{"compound": "thermal ALD of Cu on Cu(111) from [Cu(iPr-amd)]2, then O2", "system": "doses: 10 Pa for 2 s then 100 Pa for 10 s, with 5 s purges, iPr-amd: N,N'-diisopropylacetamidinate", "method": "a mean-field microkinetic model on r²SCAN+rVV10//rev-vdW-DF2 (worse than guessing on published processes)", "remark": "this model missed its lab check; the growth of metal is probably false, as such processes give oxides; the precursor already loosens a ligand as it lands; the model has no sink for the precursor's carbon, so any that stays limits growth; saturation is unsure, as dense layers rebuild the surface; unlimited, CVD-like growth from an endless supply of gas, with solid C favoured", "net Cu deposition per ALD cycle at 300 °C [atoms/nm²]": 43000, "net Cu deposition per ALD cycle at 400 °C [atoms/nm²]": 200000}